Calculated properties

Formula, System, Functional, Remark, Result
"hydroxylated ZrO₂(1̄11) in the monoclinic phase, with 4.5 bridging OH/nm²", "reaction Zr(NMe2)4 → Zr(NMe2)3* + NMe2* (Zr(NMe2)4 = tetrakis(dimethylamido)zirconium) at a full inhibitor layer of aniline (bound by aniline + OH* → C6H6N* + H2O; 2.3 per nm²), less one molecule per cell,, supercell area 1.33 nm², p_gas = 10 Pa", transition-state theory on ωB97M-V//r²SCAN+rVV10, "not checked against measurements; other bonds change too; the product can fall back, so it assumes a further step that takes 1 s; with estimated vibrations", "log10 of the net turnover frequency in s⁻¹ at 150 °C, neglecting competing reactions 2.7; log10 of the net turnover frequency in s⁻¹ at 250 °C, neglecting competing reactions 2.7; log10 of the net turnover frequency in s⁻¹ at 350 °C, neglecting competing reactions 0.3"
amorphous SiO₂ bearing 4.1 fluorine atoms per square nanometer, "reaction RuCp2 → Ru(C5H5)* + C5H5* (opening one of the surface's Si-O bonds; RuCp2 = bis(cyclopentadienyl)ruthenium), 1.45 nm² surface unit cell", ωB97M-V//r²SCAN+rVV10, r2SCAN+rVV10 missed its lab check on barriers; one patch of a glass that a learned potential made; the slab has a lower form, activation barrier from the adsorbed state 3.43 eV; TS energy relative to separated reactants 2.75 eV
amorphous Al2O3 with 7.2 OH per nm², "reaction O-H* + MoO2Cl2 → O-MoO2Cl* + HCl at a full inhibitor layer of (dimethylamino)dimethyl(3,3,3-trifluoropropyl)silane (bound by SiMe2(C2H4CF3)(NMe2) + H* → SiC5H10F3* + C2H7N; 1.8 per nm²), 1.11 nm² cell, gas at 10 Pa", transition-state theory on optB88-vdW//r²SCAN+rVV10, "not checked against measurements; from a constrained structure, not a true saddle; one patch of a glass that a learned potential made; the slab has a lower form; with estimated vibrations", "Arrhenius activation energy for reaction from the adsorbed state (400 °C) 0.89 eV; log10 of the first-order rate constant for reaction of the adsorbed species, in s⁻¹, at 400 °C 3.9; lg of the reactive collision probability at the surface at 400 °C -9.4"
bare Pt(111) surface, "reaction Hf(NMe2)4 → C8H23HfN4* + H* (by C-H scission; Hf(NMe2)4 = tetrakis(dimethylamido)hafnium) at a full inhibitor layer of acetic acid (bound by AcOH → C2H3O2* + ½ H2; 7.2 per nm²), supercell area 1.67 nm², p_gas = 10 Pa", transition-state theory on rev-vdW-DF2//r²SCAN+rVV10, "not checked against measurements; a product has no bond to the surface, and might desorb; an inhibitor lifts off the surface, over an unknown barrier; an unconfirmed saddle; includes a rearrangement of the surface; the inhibitors move aside, over an unknown barrier; with estimated vibrations", log10 of the reverse rate constant in s⁻¹ at 250 °C -1.5
"amorphous MoO3 with 4.1 OH per nm² (a model of molybdenum's native oxide), carrying the product of O-H* + Ru(EtCp)(NC4H4) → O-Ru(EtCp)* + pyrrole", "reaction Ru(EtCp)* + H2 → RuH* + EtCpH, 1.46 nm² surface unit cell", r²SCAN+rVV10, not checked against measurements; its electronic state is in doubt; one patch of a glass that a learned potential made; the precursor's own reaction is doubtful, net reaction energy with reactants and products at infinite separation 2.62 eV
bare W(110) surface, "tetrakis(dimethylamido)hafnium adsorbed on a full inhibitor layer of 1-octanethiol (bound by OctSH → C8H17S* + ½ H2; 6.1 per nm²), 1.48 nm² surface unit cell", r²SCAN+rVV10, not checked against measurements, ΔE_ads for the molecularly adsorbed state (negative = stable) -0.51 eV
hydroxylated (0001) surface of wurtzite ZnO with 5.6 bridging OH groups per nm², "reaction MoF6 → MoF5* + F*, supercell area 1.08 nm², p_gas = 10 Pa", transition-state theory on r²SCAN+rVV10, this method missed its lab check on sticking probabilities; other bonds change too; the polar slab has an unscreened field, log10 of the reverse rate constant in s⁻¹ at 250 °C 8.1
"hydroxylated rutile SnO₂(110) surface, terminal OH density 4.7 nm⁻² and bridging OH density 4.7 nm⁻²", "reaction O-[C3H9Si]* + HfCl4 → O-HfCl3* + [C3H9Si]Cl at a full inhibitor layer of (dimethylamino)trimethylsilane (bound by SiMe3(NMe2) + H* → SiC3H9* + C2H7N; 2.3 per nm²), less one molecule per cell,, 1.29 nm² surface unit cell", HSE06-D3(BJ)//r²SCAN+rVV10, not checked against measurements; sensitive to the slab's thickness, reaction energy from the separated reactants to the adsorbed products -1.13 eV; net reaction energy with reactants and products at infinite separation -0.73 eV
bare Rh(111) surface, "reaction SiMe3(NMe2) → C5H14NSi* + H* (by C-H scission; SiMe3(NMe2) = (dimethylamino)trimethylsilane), supercell area 0.99 nm², p_gas = 10 Pa", transition-state theory on optB88-vdW//r²SCAN+rVV10, r2SCAN+rVV10 missed its lab check on sticking probabilities; assumes that the H is carried off; its electronic state is in doubt; r2SCAN+rVV10's magnetism here may be an artefact; with estimated vibrations, "log10 of the net turnover frequency in s⁻¹ at 150 °C, neglecting competing reactions 4.4; log10 of the net turnover frequency in s⁻¹ at 250 °C, neglecting competing reactions 4.3; log10 of the net turnover frequency in s⁻¹ at 350 °C, neglecting competing reactions 4.1; log10 of the net turnover frequency in s⁻¹ at 450 °C, neglecting competing reactions 3.5"
bare Ru(0001), "reaction [C8H20NSi]* + HfCp(NMe2)3 → NMe2* + [C8H20NSi]Hf(C5H5)(NMe2)2* (HfCp(NMe2)3 = (cyclopentadienyl)tris(dimethylamido)hafnium) at a full inhibitor layer of butyl(dimethylamino)dimethylsilane (bound by SiMe2(nBu)(NMe2) → SiC8H20N* + ½ H2; 1.9 per nm²), 1.57 nm² cell, gas at 10 Pa", transition-state theory on rev-vdW-DF2//r²SCAN+rVV10, "not checked against measurements; from a constrained structure, not a true saddle; the final products' energy is unknown; with estimated vibrations", "log10 of the net turnover frequency in s⁻¹ at 150 °C, neglecting competing reactions -34.1; log10 of the net turnover frequency in s⁻¹ at 250 °C, neglecting competing reactions -28.9; log10 of the net turnover frequency in s⁻¹ at 350 °C, neglecting competing reactions -25.4"
clean TiN(100) surface, "H2 adsorbed on a full inhibitor layer of 1,3-dimethylimidazol-2-ylidene (bound by IMe → C5H7N2* + ½ H2; 3.4 per nm²), 1.78 nm² surface unit cell", transition-state theory on optB88-vdW//r²SCAN+rVV10, r2SCAN+rVV10 missed its lab check on layers' densities and losses, "lg(k_des/s⁻¹), molecular desorption, T = 150 °C 12.7; lg(k_des/s⁻¹), molecular desorption, T = 250 °C 12.8; lg(k_des/s⁻¹), molecular desorption, T = 350 °C 12.8; lg(k_des/s⁻¹), molecular desorption, T = 450 °C 12.8"
"amorphous Si₂N₂O functionalized with NH₂ at 1.7/nm², OH at 3.4/nm² and NH at 3.4/nm²", "reaction N-H* + Hf(NMe2)4 → N-Hf(NMe2)3* + HNMe2 (Hf(NMe2)4 = tetrakis(dimethylamido)hafnium) at a full inhibitor layer of (dimethylamino)trimethylsilane (bound by SiMe3(NMe2) + H* → SiC3H9* + C2H7N; 2.5 per nm²), 1.18 nm² surface unit cell", ωB97M-V//r²SCAN+rVV10, not checked against measurements; its edge-sharing tetrahedra may be unusually reactive; one patch of a glass that a learned potential made; the slab has a lower form, "TS energy relative to separated reactants 1.14 eV; activation barrier from the adsorbed state 1.98 eV; ΔETS = ETS(with inhibitor) − ETS(without inhibitor), best site on each surface 2.21 eV; reaction energy from the separated reactants to the adsorbed products 0.53 eV; net reaction energy with reactants and products at infinite separation 0.71 eV"
"Si₀.₅Ge₀.₅(100) with Si–Ge dimers each carrying OH on the Si and H on the Ge, the OH alternating sides along the row", "tetrakis(dimethylamido)hafnium adsorbed, 1.22 nm² surface unit cell", transition-state theory on ωB97M-V//r²SCAN+rVV10, not checked against measurements; one random arrangement of the alloy, "lg(k_des/s⁻¹), molecular desorption, T = 150 °C 10.7"
"OH-terminated wz-CoO(0001), 5.7 bridge-bonded OH per nm², a model for cobalt's native oxide", "reaction [C4H9S]* + MoO2Cl2 → Cl* + [C4H9S]MoO2Cl at a full inhibitor layer of butanethiol (bound by BuSH + OH* → C4H9S* + H2O; 5.7 per nm²), less one molecule per cell,, supercell area 1.40 nm², p_gas = 10 Pa", transition-state theory on r²SCAN+rVV10, "not checked against measurements; from a constrained structure, not a true saddle; its electronic state is in doubt; the top may be a constrained point on the way into the layer; with estimated vibrations", "log₁₀ of the Arrhenius prefactor for the surface reaction starting from the adsorbed state, in s⁻¹, at 400 °C 12.2; log10 of the first-order rate constant for reaction of the adsorbed species, in s⁻¹, at 400 °C 4.8"
"amorphous WO3 with 4.1 OH per nm² (a model of tungsten's native oxide), carrying the product of O-H* + Mo(NMe2)4 → O-Mo(NMe2)3* + HNMe2", "reaction Mo(NMe2)3* + H2 → MoH(NMe2)2* + HNMe2, 1.46 nm² cell", r²SCAN+rVV10, not checked against measurements; one patch of a glass that a learned potential made; the precursor's own reaction is doubtful, activation barrier from the adsorbed state 0.93 eV; TS energy relative to separated reactants 0.85 eV; reaction energy from the separated reactants to the adsorbed products -0.19 eV; net reaction energy with reactants and products at infinite separation 0.93 eV; ΔE_des (gaseous product) 1.12 eV
Si(100)-(2×1):H with one H per dimer atom, "bis(tert-butylimido)bis(dimethylamido)molybdenum adsorbed, 2.36 nm² surface unit cell", r²SCAN+rVV10, -, "shortest H–Si distance between the molecule and the surface (H in the molecule, Si in the surface) 3.19 Å"
a-HfO₂ slab with 6.7 surface OH per nm², "reaction O-[C3H9Si]* + GaMe3 → O-GaMe2* + [C3H9Si]Me (GaMe3 = trimethylgallium) at a full inhibitor layer of (dimethylamino)trimethylsilane (bound by SiMe3(NMe2) + H* → SiC3H9* + C2H7N; 2.5 per nm²), less one molecule per cell,, 1.19 nm² surface unit cell", ωB97M-V//r²SCAN+rVV10, not checked against measurements; one patch of a glass that a learned potential made, TS energy relative to separated reactants 1.27 eV; activation barrier from the adsorbed state 2.41 eV; reaction energy from the separated reactants to the adsorbed products -0.20 eV; net reaction energy with reactants and products at infinite separation 0.30 eV
bare Co(0001) surface, "reaction Hf(NEtMe)4 → Hf(NEtMe)3* + NEtMe* (Hf(NEtMe)4 = tetrakis(ethylmethylamido)hafnium), supercell area 1.47 nm², p_gas = 10 Pa", transition-state theory on r²SCAN+rVV10, "this method missed its lab check on sticking probabilities; crowded by its periodic images; from a constrained structure, not a true saddle; with estimated vibrations", "log10 of the net turnover frequency in s⁻¹ at 150 °C, neglecting competing reactions 4.1; log10 of the net turnover frequency in s⁻¹ at 250 °C, neglecting competing reactions 4.1; log10 of the net turnover frequency in s⁻¹ at 350 °C, neglecting competing reactions 4.0; log10 of the net turnover frequency in s⁻¹ at 450 °C, neglecting competing reactions 3.6"
bare Mo(110) surface, "reaction C5H4N* + H2 → pyridine + H* at a full inhibitor layer of pyridine (bound by pyridine → C5H4N* + ½ H2; 4.6 per nm²), 1.54 nm² surface unit cell", r²SCAN+rVV10, this method missed its lab check on layers' densities and losses, reaction energy from the separated reactants to the adsorbed products 0.46 eV; net reaction energy with reactants and products at infinite separation 0.96 eV; ΔE_des (gaseous product) 0.50 eV
bare Cu(111) surface, "H2O adsorbed on a full inhibitor layer of CF3COOH (bound by CF3COOH → C2O2F3* + ½ H2; 6.1 per nm²), 1.48 nm² surface unit cell", transition-state theory on r²SCAN+rVV10, this method missed its lab check on layers' densities and losses; includes a rearrangement of the surface, "kB T² d ln k_des/dT for molecular desorption at 250 °C 0.85 eV; log10(A_des / s⁻¹) for molecular desorption at 250 °C 16.8; lg(k_des/s⁻¹), molecular desorption, T = 150 °C 6.6; lg(k_des/s⁻¹), molecular desorption, T = 250 °C 8.6; lg(k_des/s⁻¹), molecular desorption, T = 350 °C 9.9; lg(k_des/s⁻¹), molecular desorption, T = 450 °C 10.8"
"a-TiO₂ with 4.1 OH nm⁻², bearing O-Ru(C₅H₅)(CO)₂* from O-H* + CpRu(CO)2Et → O-Ru(C₅H₅)(CO)₂* + C₂H₆", "reaction Ru(C5H5)(CO)2* + H2 → RuH(C5H5)(CO)2* + H* (with that H on an atom that held the fragment), supercell area 1.46 nm², p_gas = 10 Pa", transition-state theory on ωB97M-V//r²SCAN+rVV10, not checked against measurements; one patch of a glass that a learned potential made, "Arrhenius activation energy for reaction from the adsorbed state (250 °C) 1.25 eV; log10 of the first-order rate constant for reaction of the adsorbed species, in s⁻¹, at 250 °C -0.3; log10(forward TOF / s⁻¹) at 250 °C, without the back reaction -8.0"
"F/NH-terminated amorphous Si₃N₄ (4.3 F nm⁻², 4.3 NH nm⁻²)", "bis(ethylcyclopentadienyl)ruthenium adsorbed, 1.16 nm² surface unit cell", ωB97M-V//r²SCAN+rVV10, not checked against measurements; crowded by its periodic images; one patch of a glass that a learned potential made; the slab has a lower form, ΔE_ads for the molecularly adsorbed state (negative = stable) -0.98 eV
"OH-terminated disordered RuO₂ layer on Ru(0001) at 3.8 OH/nm², modelling native ruthenium oxide", "reaction hexyne → C6H10* (in which its C bonds to the surface's O; hexyne = 3-hexyne), supercell area 1.57 nm², p_gas = 10 Pa", transition-state theory on optB88-vdW//r²SCAN+rVV10, r2SCAN+rVV10 missed its lab check on sticking probabilities; its electronic state is in doubt; one patch of a glass that a learned potential made; with estimated vibrations, "log10 of the net turnover frequency in s⁻¹ at 150 °C, neglecting competing reactions 2.6; log10 of the net turnover frequency in s⁻¹ at 250 °C, neglecting competing reactions 2.0; log10 of the net turnover frequency in s⁻¹ at 350 °C, neglecting competing reactions 1.5; log10 of the net turnover frequency in s⁻¹ at 450 °C, neglecting competing reactions 1.3"
"bare cubic TaN(100), distorted", "reaction Ru(EtCp)(dmpd) → C14H19Ru* + H* (by C-H scission, with the H going to the surface's N; Ru(EtCp)(dmpd) = (2,4-dimethylpentadienyl)(ethylcyclopentadienyl)ruthenium), supercell area 1.54 nm², p_gas = 10 Pa", transition-state theory on r²SCAN+rVV10, this method missed its lab check on sticking probabilities; a higher saddle may lie on the way; a structure isn't fully relaxed; crowded by its periodic images; its electronic state is in doubt; the adsorbed molecule has a nearly broken bond; the ideal slab's distortion is peculiar to this cell; with estimated vibrations, "log₁₀ of the Arrhenius prefactor for the surface reaction starting from the adsorbed state, in s⁻¹, at 250 °C 12.8; log10 of the first-order rate constant for reaction of the adsorbed species, in s⁻¹, at 250 °C -2.2"